DFT results

When LaAuZnAs2 (P3m1, #156) is calculated with HSE06, the calculated bandgap energy is 0.00 eV. When the point defect Cl(Se) (site 4 of 5) in ordered Ga0.875Al0.125Te0.375Se0.625 (P3m1, #156) (Cl doping level: 6.67%) is calculated with r²SCAN+D3(BJ)-ATM (remark: doubtful), the net magnetic moment of the simulation cell (spin only) is 0.271 μ_B and the largest single-site spin moment (m_max) is 0.024 μ_B. We ran N12-SX on a two-dimensional structure of AgGaP2S6 (C2, #5) (1 ML) and found that its calculated bandgap energy is 2.46 eV. When the (001) surface of VSnS4 (P21/c) (9.3 Å film) is calculated with PBEsol, the γ_surf is 0.40 J m-2.